formula & space group & system & functional & mean Ni 2p3/2 core-level shift due to screening [eV] \\
\hline
PrNiP & P6$_3$/mmc & element: Ni & r2SCAN & -0.05 \\